Formula & Case & Theory & q$_{Bader}$(Zr) [e] & Total ligand charge from Bader analysis [e] & Outward atomic displacement of Zr [Å] & d$_{min}$(Zr–surface) [Å] & Number of bonds anchoring the zirconium atom to the surface that remain \\
\hline
β-ZrF$_{4}$(100) bearing one additional ZrF$_{4}$ unit & added Zr atom (originally bonded to 6 F) carrying 2 tfac (the surface has 2 F fewer; tfac = trifluoroacetylacetonate), 1.54 nm² supercell & r2SCAN+rVV10 & 2.81 & -1.17 & 0.36 & 2.04 & 3 \\